Computed values

r²SCAN gives an In atom (bonded to 5 O; 3.49 Å from the defect) at an O vacancy (charge 0; the missing O was bonded to 3 In; nearest metals In at 2.3 Å, In at 2.3 Å, In at 2.4 Å, In at 2.8 Å and In at 3.2 Å) in amorphous In-Zn-O with In:Zn = 5:1 (remark: such values missed their lab check, which had only other elements; a learned potential made the glass; the sign means little, as η is near 1) a nuclear quadrupole interaction constant C_Q(¹¹⁵In) of 156 MHz and an EFG asymmetry parameter η of 0.95.
r²SCAN predicts that an In atom (bonded to 5 O; 3.12 Å from the defect) at interstitial H (charge -1; as H on metal; nearest metals Zn at 1.7 Å, In at 1.9 Å, In at 2.7 Å, In at 3.1 Å and In at 3.2 Å) in amorphous In-Zn-O with In:Zn = 2:1 (remark: such values missed their lab check, which had only other elements; a learned potential made the glass; usually not the lowest form at this charge) has a nuclear quadrupole interaction constant C_Q(¹¹⁵In) of 54 MHz and an EFG asymmetry parameter η of 0.25.
r²SCAN with semicore states gives an In atom (bonded to 6 O at 2.08 to 2.52 Å) in amorphous In-Ga-O with In:Ga = 2:1 (pristine structure from quench run 4) (remark: such values missed their lab check, which had only other elements; a learned potential made the glass) a nuclear quadrupole interaction constant C_Q(¹¹⁵In) of 336 MHz.
HSE06 on r²SCAN geometries gives an In atom (bonded to 5 O; 3.62 Å from the defect) at interstitial H (charge +1; as a hydroxyl; nearest metals Ga at 2.4 Å, In at 2.6 Å, In at 2.7 Å, In at 2.8 Å and In at 3.1 Å) in amorphous In-Ga-O with In:Ga = 3:1 (remark: such values missed their lab check, which had only other elements; a learned potential made the glass) a nuclear quadrupole interaction constant C_Q(¹¹⁵In) of 317 MHz.